Computed values

Crystal, Case, Method, Remark, Defect level (+2/+1) measured from the valence band edge of monoclinic HfO2 [eV]
O vacancy near the interface of monoclinic-phase HfO2(001) on an amorphous SiO2 layer, "site bonded to 3 Hf atoms, 3.5 Å on the monoclinic HfO2 side of interface 2", DFT-r2SCAN, one site in one model; the defect moves or rebonds away from this site; a nearby site is lower; a lower state of another sort isn't counted; the same calculation in HSE06 missed its lab check, 3.20